First-principles data

formula	symmetry	case	experiment	theory	remark	result
ordered LiCl0.75Br0.25	Cmmm	Se_Br, substitution level 1/4	-	RPBE	-	theoretical largest gap near E_F 4.673 eV; theoretical HOMO-LUMO gap 0.000 eV
Ti2WMoS8	Pmm2	-	-	PBE+D3(BJ)	-	ρ 4.939 g/cm^3; average distance from each atom to its closest neighbor 2.400 Å; lattice parameter along the a axis 3.196 Å; lattice constant c 5.630 Å; average distance between Ti and its 6 nearest neighbours 2.421 Å
Ga2NP	R3m	(11-20) surface, 5.3 Å film	-	optB88-vdW	-	electron affinity 4.8 eV
Ti4Co7Ge6	Im-3m	neutral Ge_Co (6-fold site), 34-atom supercell, elemental reference states	-	MS2	doubtful: it includes the strain energy of another functional's geometry	formation energy 4.7 eV
Lu2TaNbO8	P2	-	-	DFT (PBE)	doubtful: it includes the strain energy of another functional's geometry	alloy formation enthalpy from the P2/c parent compounds LuTaO4 and LuNbO4 0.717 meV atom⁻¹
BiSb3Sn4O14	R-3m	-	-	LAK	-	directionally averaged hole effective mass (harmonic mean) 3.177 m₀
Ti3C2F	P-4m2	N substituting for C, 25% N	-	DFT (r2SCAN)	-	near-Fermi-level density of states (DOS, window half-width ≈ 0.4 eV) 0.622 states/eV per atom
ordered Zn0.25Hg0.75Te	P-43m	-	-	PBEsol+D3(BJ)-ATM	-	bulk elastic modulus 49 GPa
boron nitride	-	two-dimensional structure	-	SevenNet-0 (machine-learned potential)	-	in-plane ⟨Y_2D⟩ 198.5 N/m
Cd2HgZn2S5	R3m	(11-20) surface, 6.0 Å film	-	DFT (PBEsol)	-	electron affinity 4.1 eV
Fe3CoPdNi	Amm2	(010) facet, film thickness 5.5 Å	-	DFT (PBEsol)	-	near-Fermi-level density of states (DOS, window half-width ≈ 0.2 eV) 1.107 states/eV per atom; near-E_F spin polarization -62.46 %; largest single-site spin moment (m_max) 3.029 μB
ceria (CeO2)	-	(111) facet, film thickness 6.2 Å	CeO2 (Fm-3m): electron affinity = 4 eV (from conduction band minimum versus vacuum)	DFT (PBEsol)	-	electron affinity 4.4 eV
ordered Cd0.4Zn0.6S	Cm	neutral V_S (site 1 of 5), 30-atom supercell, elemental reference states	-	DFT (PBEsol)	-	formation energy 2.1 eV
GeSi5N8	Pm	neutral Ge-on-Si antisite (site 2 of 5), 28-atom cell, from the pure elements	-	AM05	doubtful: it includes the strain energy of another functional's geometry	formation energy 2.4 eV
titanium dioxide(B)	-	(100) facet, film thickness 11.7 Å	TiO2 (rutile, P42/mnm): mean surface energy = 2.2 J/m² (surface enthalpy)	DFT (PBEsol)	-	E_surf 0.8 J/m²
PaSb2	-	(100) film, about 9 Å thick, with P for the outermost Sb	-	DFT (PBEsol)	-	electron affinity 4.3 eV
Pt3Te2Se2S2	P1	-	-	DFT (r2SCAN)	-	theoretical band-gap energy 0.0 eV
CaZnO2	P3m1	neutral Zn_Ca (site 1 of 3), 36-atom supercell, elemental reference states	-	DFT (r2SCAN)	doubtful: it includes the strain energy of another functional's geometry	formation energy 2.4 eV
ordered W0.5Mo0.5N	Imm2	(100) facet, film thickness 7.1 Å	-	DFT (PBEsol)	-	E_surf 2.2 J/m²
coloradoite (mercury telluride)	-	-	a = 6.42 Å (zincblende, 300 K), density = 8.2 g/cm³ (300 K)	DFT (PBE)	-	lattice parameter along the a axis 6.644 Å; ρ 7.432 g/cm^3; average distance from each atom to its closest neighbor 2.877 Å; minimum interatomic distance 2.877 Å
ordered Ga0.75Al0.25N	Cm	neutral V_Ga (site 2 of 3), 32-atom supercell, elemental reference states	-	DFT (PBEsol)	-	formation energy 7.4 eV
Pt2Ni	P-3m1	(0001) facet, film thickness 12.9 Å	-	WC	-	near-Fermi-level density of states (DOS, window half-width ≈ 0.2 eV) 1.495 states/eV per atom; near-E_F spin polarization -60.10 %; largest single-site spin moment (m_max) 0.918 μB
SiGe2C	P-4m2	In_Si, substitution level 1/8	-	PBE+D3	-	near-Fermi-level density of states (DOS, window half-width ≈ 0.4 eV) 0.190 states/eV per atom
InAl4P3As2	R3m	(11-20) facet, film thickness 6.0 Å	-	PET-OMat-S (machine-learned potential)	-	E_surf 0.8 J/m²